DFT results

ZrTi₃Si₂ (Fmm2) / PET-OMat-S (machine-learned potential) / bulk modulus: 132 GPa
Rb₂SnSeTe (P2₁/m) / HSE06 / refractive index at 589 nm: 3.329 / extinction coefficient at 589 nm: 0.836 / refractive index at 193 nm: 1.451 / extinction coefficient at 193 nm: 1.289
Fe3Pd4 (R3) / r2SCAN / formation energy: -0.09 eV per atom
BaCaAl4Se4Te4 (C222), -0.75% uniaxial strain along [010] / EV93 / theoretical band gap: 2.29 eV
Sr₂YBiO₂Te₃ (Cm), +2.4% (001) biaxial strain / r2SCAN / theoretical smallest direct gap: 2.295 eV
C16H22O8 (P-1), at 2 GPa / rVV10 (remark: without LO-TO splitting) / highest zone-center phonon frequency: 3098 cm⁻¹
MgMoS₄ (P2/c) / r2SCAN / density of states within about 0.4 eV of the Fermi level: 0.189 states/eV per atom
PdCo3 (P63/mmc), spins 120° order / LDA / density of states within about 0.2 eV of the Fermi level: 2.750 states/eV per atom / largest spin moment on one atom: 1.006 μB / energy relative to the parallel start: 336.1 meV per Co atom
TiW₂Cu (P4mm) / PET-MAD-S 1.6 (machine-learned potential) / lowest optical phonon at the zone centre (negative if imaginary): 129.5 cm⁻¹
Cu₇Ag₂ (P3̄1m) / MACE-MPA-0 (machine-learned potential) / volume: 13.5 Å³ per atom
Mg₄Zn₃O₇ (R3̄m), -1% (0001) biaxial strain / PBEsol / volume: 9.4 Å³ per atom
NiTaF₆ (Fm3̄m) / MACE-MPA-0 (machine-learned potential) / lowest optical phonon at the zone centre (negative if imaginary): -48.28 cm⁻¹
PdNi6Si4 (P3m1) / PBEsol / formation energy: -0.48 eV per atom
K₂CdH₄ (I4/mmm), fixed K₂MgH₄ cell / PBEsol / bulk modulus: 32 GPa
Al3SbAs2 (P-3m1) / PBEsol / lowest optical phonon at the zone centre (negative if imaginary): 71.43 cm⁻¹
IrCoZn₆ (Pmm2) / r2SCAN / lattice constant a: 4.214 Å / lattice constant b: 5.225 Å / lattice constant c: 4.757 Å / density: 10.20 g/cm³ / mean distance to the nearest neighbour: 2.556 Å
C₁₀H₆Br₂AgAt₄N₂ (P1̄), at 1 GPa / rVV10 / volume: 17.6 Å³ per atom
HfOI₂ (R3m) / rev-vdW-DF2 / shear modulus (Hill average): 21.75 GPa / Young's modulus (Hill average): 56.55 GPa / elastic constant C11: 157.6 GPa / elastic constant C12: 76.77 GPa / elastic constant C13: 9.90 GPa
Pd₂Pt₄Ge₃ (Amm2), uniaxial ε_[010] = +2%, ε_⊥ = 0 / PET-OMat-S (machine-learned potential) / energy relative to the unstrained cell: 4.034 meV/atom / uniaxial stress, positive in tension: 3.996 GPa
Sc₂CoSn (P4/mmm) / HISS (remark: doubtful) / net magnetic moment: 0.26 μB per atom
Zr₆CrSb₂ (P6̄2m), -1.5% [11̄00] uniaxial strain / r2SCAN / theoretical band gap: 0.00 eV
LiScRhPt (F4̄3m) / LAK / volume: 15.6 Å³ per atom
Sc₃BiTe₅Se (P2₁/m) / r2SCAN / formation energy: -1.15 eV per atom
C₂H₆ISb (Pbca) / DD-PBE0+SOC / theoretical smallest direct gap: 4.171 eV
monoclinic zirconia (P2₁/c), strained +4.5% in shear between [010] and [100] / PBEsol (remark: doubtful) / hole mass (harmonic mean over directions): 2.862 m_e
ScCuOTe (R3̄m) / HSE06 / theoretical band gap: 0.56 eV
Mg₂Cu₃Si (R3̄m) / PET-OMat-S (machine-learned potential) / formation energy: -0.22 eV per atom
CsMg3CdAs3 (Pmm2) / r2SCAN / lattice constant a: 4.470 Å / lattice constant b: 4.491 Å / lattice constant c: 10.85 Å / density: 4.138 g/cm³ / mean distance to the nearest neighbour: 2.810 Å
MgCdS₂ (Pmc2₁) / DD-RSH-CAM / theoretical smallest direct gap: 3.869 eV
Nb₂C (diniobium carbide) (P3̄m1), +1% (112̄0) biaxial strain / PBEsol / volume: 14.0 Å³ per atom
MgSr (Pm3̄m) / BLYP / bulk modulus: 19 GPa
C₂H₆N₄Se₂ (P2₁/c), +1.5% (001) biaxial strain / LDA / mean electron effective mass: 3.02 electron masses